Simulation summary

zinc-blende gallium(III) phosphide(110) surface, 3.9 Å film by DFT (PBE) → mean nearest-neighbour (NN) spacing 2.306 Å, film thickness measured between the outermost atomic centers 2.350 Å, shortest nearest-neighbor distance 2.306 Å
titania-II(001) surface [No. 60], 9.8 Å film by DFT (PBEsol) → mean nearest-neighbour (NN) spacing 1.830 Å, film thickness measured between the outermost atomic centers 8.915 Å, shortest nearest-neighbor distance 1.810 Å